Computed values

Crystal	Symmetry	System	Theory	Remark	Result
diamond cubic silicon	Fd3̄m	complex of a substitutional boron dopant and a substitutional platinum dopant, ground-state structure at each charge state q	r²SCAN	-	relaxation volume for q = +1, E_F at the VBM -19.0 Å³; ΔV_rel (q = +1, E_F = E_C) -21.8 Å³; ∂E^f/∂ε_biax, (001) plane, tensile ε > 0, q = +1, E_F = VBM 145 meV/%; lowest slope of formation energy vs. tensile strain among defect orientations, uniaxial stress along [110], charge +1, Fermi level at the valence band maximum 67 meV/%; max. dE_f/dε over orientations (uniaxial stress ∥ [110], tensile ε > 0, q = +1, E_F = E_VBM) 69 meV/%
hexagonal germania	-	interstitial zirconium, at the global minimum of its migration energy profile	GGA-PBEsol	a rival form or path lies close; not checked against measurements	relaxation volume for q = +4, E_F at the VBM -5.5 Å³; ΔV_rel (q = +4, E_F = E_C) 14.5 Å³
monoclinic HfO2	P21/c	Al on Hf's site next to S on O's site, in its lowest form at each charge	DD-r2SCAN	not checked against measurements	relaxation volume for q = +3, E_F at the VBM -0.2 Å³; ΔV_rel (q = +3, E_F = E_C) 3.5 Å³; ∂E^f/∂ε_biax, (001) plane, tensile ε > 0, q = +3, E_F = VBM -104 meV/%; strain coefficient of the formation energy for uniaxial stress along [100], tension positive, charge state q = +3, E_F = VBM 76 meV/%
4H-SiC	P63mc	B on C's site next to Mg on Si's site, in its lowest form at each charge	r²SCAN	not checked against measurements	relaxation volume for q = -2, E_F at the VBM 12.4 Å³; ΔV_rel (q = -2, E_F = E_C) 11.7 Å³; ∂E^f/∂ε_biax, (001) plane, tensile ε > 0, q = -2, E_F = VBM -354 meV/%; strain coefficient of the formation energy for uniaxial stress along [100], tension positive, charge state q = -2, E_F = VBM -141 meV/%
HfZrO4	Pc	La on Zr's site next to W on Hf's site, an ordered alloy, in its lowest form at each charge	HSE	not checked against measurements	relaxation volume for q = -1, E_F at the VBM 11.3 Å³; ΔV_rel (q = -1, E_F = E_C) 9.5 Å³
cubic tungsten	Pm3̄n	helium interstitial migration, at the highest-energy saddle point for 3D diffusion, He coordinated by 5 W	r²SCAN	rough, from a coarse k-mesh	trace of the relaxation volume tensor 4.9 Å³
α-aluminum oxide	-	complex of a carbon-on-aluminum substitution and a silicon-on-aluminum substitution, ground-state structure at each charge state q	DD-r2SCAN	not checked against measurements	relaxation volume of the defect with charge 0 -3.3 Å³; dE_f/dε for biaxial strain in the (001) plane, tension positive, q = 0 179 meV/%; strain coefficient of the formation energy for uniaxial stress along [100], tension positive, charge state q = 0 63 meV/%
cubic niobium	Im3̄m	B–vacancy complex, B coordinated by 11 Nb	r²SCAN	rough, from a coarse k-mesh	trace of the relaxation volume tensor -10.5 Å³